1. Sr2MgSb2 (Cmc21), Li on Mg's site, in the growth that favours it most: r²SCAN+rVV10 with HSE06 band edges formation energy with Fermi level at valence band top (charge 0) 0.86 eV, formation energy with Fermi level at valence band top (charge -1) 0.91 eV
2. 4H-SiC (P6_3mc), Al(Si), 2b position, (x, y, z) = (1/3, 2/3, 0.25), growth chemical potentials giving the defect its lowest E_form: r²SCAN with HSE06 band edges (remark: further charges may be stable) formation energy with Fermi level at valence band top (charge 0) 1.89 eV, formation energy with Fermi level at valence band top (charge -1) 2.13 eV
3. PbIBr (Pnma), O(I), optimal growth conditions for forming the defect: r²SCAN+rVV10 with HSE06 band edges (remark: further charges may be stable) formation energy with Fermi level at valence band top (charge 0) 2.70 eV, formation energy with Fermi level at valence band top (charge -1) 3.42 eV
4. Sr2ZnP2 (Ibam), V(Sr), optimal growth conditions for forming the defect: r²SCAN+rVV10 with HSE06 band edges formation energy with Fermi level at valence band top (charge +2) 1.85 eV, formation energy with Fermi level at valence band top (charge +1) 2.52 eV, formation energy with Fermi level at valence band top (charge 0) 2.19 eV, formation energy with Fermi level at valence band top (charge -2) 2.77 eV